Computed values

When substitutional B on the C site (site 2 of 2) in Si₂CGe [No. 156] (dopant: B, 12.5%) is calculated with PBE, the lattice parameter a is 3.483 angstrom, the c-axis length is 11.89 angstrom, the mean distance between the dopant and its 4 nearest neighbours is 2.063 angstrom and the volume change per atom is 0.686 %.
We ran PBEsol on Fe substituting for Co in CoF2 [P42/mnm] (under -1.6% of biaxial strain in the (001) plane, 1 in 8) and found that its lattice parameter a is 4.542 angstrom, its c-axis length is 3.250 angstrom, its mean distance between the dopant and its 6 nearest neighbours is 2.015 angstrom and its volume change per atom is 0.412 %.